Calculated properties

SbS2H (R3m); rVV10; electronic density of states near the Fermi level (within about 0.2 eV): 0.716 states/eV per atom; Fermi velocity averaged over the Fermi surface: 4.111 10⁵ m/s
S (P42/mnm), at 4 GPa; rev-vdW-DF2 (remark: doubtful); electronic density of states near the Fermi level (within about 0.2 eV): 0.559 states/eV per atom; Fermi velocity averaged over the Fermi surface: 4.908 10⁵ m/s